r2SCAN gives Mg diffusion within the Σ5 symmetric tilt grain boundary with (210) boundary plane and [001] tilt axis in fcc Cu (remark: this method missed its lab check; may depend on the cell's width) a migration energy of the Mg interstitial or interstitialcy along [1-20] of 1.49 eV.